Computed values

- MgZn2S2Se (space group P3m1), at 2 gigapascals: HSE06@PBE calculated smallest valence-to-conduction band gap at the same k-point 2.825 eV
- HfZrTi2O8 (space group C2/m), biaxially strained by -0.5% in the (100) plane: r2SCAN calculated smallest valence-to-conduction band gap at the same k-point 2.580 eV
- CdHg3Br8 (space group P-42m), -1% biaxial strain in the (001) plane: PBE0@PBE calculated smallest valence-to-conduction band gap at the same k-point 3.361 eV
- Lu2GaAlO6 (space group C2/m): HSE06@PBE calculated smallest valence-to-conduction band gap at the same k-point 5.639 eV
- ordered Sc0.5In0.5N (space group R-3m): HSEsol+SOC calculated smallest valence-to-conduction band gap at the same k-point 3.408 eV
- In5Ga3N8 (space group Cmm2): PBE (remark: doubtful: the gap is so narrow that the bands may be crossed or inverted) calculated smallest valence-to-conduction band gap at the same k-point 0.129 eV
- ordered Hf0.25Zr0.75O2 (space group P-42m), biaxially strained by +2% in the (001) plane: GW (G0W0@PBE) calculated smallest valence-to-conduction band gap at the same k-point 5.321 eV
- berlinite (aluminium phosphate), biaxially strained by +0.8% in the (0001) plane: PBE0@PBE calculated smallest valence-to-conduction band gap at the same k-point 8.435 eV